At the r2SCAN meta-GGA level, an O atom (bonded to 1 In, 1 Ga and 2 Zn; 2.47 Å from the defect) at an O vacancy holding one H (charge -1; as H on metal; the missing O was bonded to 3 In and 1 Zn; nearest metals Zn at 1.7 Å, In at 2.0 Å, In at 2.3 Å, In at 2.3 Å and Zn at 3.0 Å) in amorphous form of InGaZnO$_4$ (remark: such values missed their lab check; a learned potential made the glass; it may ionize in a larger cell; metals trap two of the electrons, and in HSE06 such forms are almost never as stable as charge +1) shows a ¹⁷O QCC (C_Q) of 3.91 MHz and a η$_Q$ of 0.32.